crystal, space group, case, functional, filled surface-state position with respect to the VB maximum [eV], directionally averaged tensile surface stress [N/m]
Ta3N5, Cmcm, "(100) surface, ending in Ta3N5 over Ta3N5", r²SCAN, 0.68, 2.7